A (100)-oriented surface of CaCo2Ga3 (#63) (half a plane of CaGa termination above Ga) was studied in r²SCAN, where its work function φ equals 3.1 eV.
A (100)-oriented surface of CuPSe (#62) (Se termination above Cu) was studied in r²SCAN, where its work function φ equals 4.6 eV.